## vaesite (nickel disulphide), (110) surface, 7.8 Å thick film
DFT-PBEsol results
surface energy: 0.72 J m⁻²

## TaNbO5 (Pmc2_1)
DFT-PBE results
density: 4.730 g/cm^3
mean nearest-neighbour (NN) spacing: 1.865 Å
unit-cell parameter a: 3.591 Å
unit-cell edge length b: 5.726 Å
c-axis length: 12.08 Å
average distance between Ta and its 5 nearest neighbours: 1.940 Å

## (010) ordered Hf0.5Ti0.5Si surface (P2_1/m), 9.3 Å thick film
DFT-PBE results
mean nearest-neighbour (NN) spacing: 2.509 Å
film thickness measured between the outermost atomic centers: 7.629 Å
minimum nearest-neighbour distance: 2.396 Å

## (100) ScTaB2 surface (Pmn2_1), 7.8 Å thick film
DFT-PBEsol results
work function Φ: 3.67 eV

## LiAgCl2 (P3m1)
HSE06@PBE results
calculated largest energy gap near the Fermi level: 3.881 eV
calculated HOMO-LUMO energy gap ΔEHL: 3.881 eV

## GaAl2P3, (010)-oriented slab, ≈12-Å-thick layer, film plane {110} in the underlying cubic frame, outermost P exchanged for N
HSE06@PBE results
E_vac − E_VBM: 5.22 eV

## In5GaSe6, sheet
DFT-r2SCAN results
calculated band gap: 1.89 eV

## AuInSn, (110)-oriented slab, roughly 9 Å in thickness, outermost In sites occupied by Bi
WC results
DOS within ~0.2 eV of EF: 0.537 states/eV per atom

## LaBi2O4Br (P4/mmm), Sn atom occupying a Bi lattice site, 12.5% Sn doping
DFT-PBE results
unit-cell parameter a: 4.004 Å
c-axis length: 9.453 Å
doped-site bond distance d_avg, averaged over the 4 nearest neighbours: 2.164 Å
relative change in volume per atom: -0.681 %

## (010) ZnBi surface (Pbca), 12.2 Å thick film
DFT-PBE results
mean nearest-neighbour (NN) spacing: 2.696 Å
film thickness measured between the outermost atomic centers: 10.21 Å
minimum nearest-neighbour distance: 2.615 Å

## D022 vanadium trialuminide, Ta atom occupying a vanadium lattice site, 20% Ta doping
DFT (LDA) results
DOS within ~0.4 eV of EF: 0.283 states/eV per atom

## MoSSe (P3m1), two-dimensional structure, 1-layer
DFT (LDA) results
remark: doubtful
E_vac − E_VBM: 5.55 eV

## ordered IrSi0.25Ge0.75 (R3), Sb atom occupying a Si lattice site, 1-in-4 replacement
DFT-r2SCAN results
ΔE_sub: 1.62 eV

## Ni3Fe, (111)-oriented slab, roughly 8 Å in thickness, outermost Ni sites occupied by Pd
revPBE results
DOS within ~0.2 eV of EF: 0.717 states/eV per atom
highest spin moment of any atom: 3.123 Bohr magnetons

## Hf2TiSnO8 (Cm)
RPBE results
alloy formation enthalpy from the C2/m parent compounds HfTiO4 and HfSnO4: 12.32 meV per atom

## GaAlO3 (R3m), sheet, 1 layer
PBE+D3(BJ) results
remark: doubtful
E_vac − E_VBM: 5.92 eV